DFT (r2SCAN) predicts that Sc₂PdGe (No. 11) has a formation energy from the elements of -0.92 eV per atom. r2SCAN, with independent particles predicts that IrCu (No. 166) has a film k at 365 nm of 3.11 and a film n at 365 nm of 1.96. Boltzmann equation in r2SCAN+rVV10 predicts that AgCuGa2Te2Se2 (C2) has a proportion of κL due to wave-like phonon tunnelling at 300 K (Boltzmann equation, r2SCAN) of 4.47 %, a ratio of the largest to the smallest principal lattice thermal conductivity at 300 K in r2SCAN with van der Waals interactions of 1.31, a lowest directional κL at 300 K (r2SCAN+vdW) of 1.92 W/m·K, a mean fractional phonon linewidth ⟨Γ/ω⟩ at T = 300 K from vdW-corrected r²SCAN of 3.0 % and a mean κ_lat at T = 300 K obtained by solving the phonon Boltzmann equation with r2SCAN force constants of 2.21 W/m·K. Boltzmann equation in r2SCAN predicts that ordered CaHg₀.₅Cd₀.₅Se₂ (No. 121) (temperature: 300) has a mean κ_lat at T = 300 K obtained by solving the phonon Boltzmann equation with r2SCAN force constants of 1.05 W/m·K, a κ_lat along the lowest-conductivity axis (T = 300 K, BTE, r²SCAN) of 0.68 W/m·K, a ratio of maximum to minimum directional lattice thermal conductivity at 300 K from the Boltzmann transport equation with the r2SCAN functional of 1.81, a mean relative phonon linewidth at 300 K (BTE, r2SCAN) of 3.70 % and a proportion of κL due to wave-like phonon tunnelling at 300 K (Boltzmann equation, r2SCAN) of 11.00 %. hybrid DFT (HSE06) predicts that K₃TaO₄ (No. 42) has a calculated minimum vertical gap between the valence and conduction bands of 5.48 eV, a bandgap calculated with spin–orbit coupling (SOC) of 5.36 eV, a mass density of 3.86 g cm⁻³ and an energy above the lowest-energy combination of other phases of 38 meV atom⁻¹. Boltzmann equation in r2SCAN, with Mg's mass set to 112.4 predicts that chalcopyrite MgSnAs₂ (No. 122) (temperature: 300, mass of: Mg, mass: 112.4) has a Tr(κph)/3 at T = 300 K from the phonon Boltzmann equation at the r2SCAN level, with one atomic species assigned a different mass of 12.35 W/m·K, a largest eigenvalue of κ_lat (r2SCAN, phonon BTE, T = 300 K, one element's mass altered) of 12.99 W/m·K, a lattice thermal conductivity along the least conductive direction at 300 K (BTE, r2SCAN, one element's atomic mass modified) of 12.03 W/m·K, a r2SCAN-BTE phonon thermal conductivity anisotropy factor (highest/lowest direction) at 300 K after changing the atomic mass of one element of 1.08, an orientationally averaged lattice thermal conductivity κl at 300 K with monoisotopic elements and mass substitution on one species (Peierls–Boltzmann equation, r2SCAN) of 12.71 W/m·K and a mean relative phonon linewidth at 300 K (BTE, r2SCAN, one element's mass changed) of 0.97 %. DFT-PBEsol gives Sc4TaN5 (Immm) a ρel-ph (T = 300 K, lowest-resistivity direction) of 21.20 micro-ohm cm, a ratio of the largest to the smallest principal resistivity of 3.10, a phonon-limited electrical resistivity at 77 K from the Ziman formula of 3.76 micro-ohm cm, a phonon-limited (1/ρ)(dρ/dT) at T = 300 K of 0.424 % per K, an electron momentum relaxation time at 300 K (Drude model) of 7.3 fs and a Drude plasma frequency ωp from PBEsol of 4.68 eV. DFT (r2SCAN) gives the fct iron platinum (101) surface a surface energy per unit area of 1.85 J m⁻². DFT (r2SCAN) predicts that NdSc(PO₄)₂ (No. 119) has a r2SCAN-BTE κl ∥ a at 300 K of 3.88 W/m·K, a b-axis lattice thermal conductivity at 300 K from the Boltzmann transport equation with r2SCAN of 3.88 W/m·K, a κph ∥ c (300 K, BTE, r2SCAN) of 4.13 W/m·K, a phonon MFP at 50% of cumulative κL at 300 K from the Boltzmann transport equation with r2SCAN of 14.2 nm, a lattice contribution to the thermal conductivity at 300 K (directional average, single isotope per element, r2SCAN + BTE) of 3.98 W/m·K and a relative weight of four-phonon processes in the scattering of heat-conducting phonons at 300 K (r2SCAN Boltzmann transport) of 9.0 %. DFT-PBEsol predicts that Sr4PtCu3 (Pmm2) (wavelength: 633, thickness: 10) has a spectrally averaged (400–700 nm) volume-normalised absorption of a small nanosphere in water of 28.3 μm² per μm³, a spectrally averaged (700–1350 nm) volume-normalised absorption of a small nanosphere in water of 8.0 μm² per μm³ and an imaginary part of the interband dielectric function averaged over 800–2500 nm of 21.3. DFT (r2SCAN) predicts that RbY₃S₄ (No. 194) has a shear modulus of 35 GPa and a tensile modulus of 89 GPa. DFT (r2SCAN) predicts that Mg₆N₃I₂Br (No. 164) has a net magnetization of 0.00 Bohr magnetons per atom.